First-principles data

Zn3PdGa3Sn2 in P-62m, No. 189
functional: DFT-PBEsol
mean atomic volume: 18.5 Å³/atom

HfNb2Cu in P4/mmm, No. 123
functional: WC
mean atomic volume: 17.1 Å³/atom

Ag5Li3 in P4/mmm, No. 123
functional: DFT-r2SCAN
mean atomic volume: 17.6 Å³/atom

Pt2Al3 in P6_3/mmc, No. 194, pressurized to 3 GPa
functional: PET-OMat-S (machine-learned potential)
mean atomic volume: 17.0 Å³/atom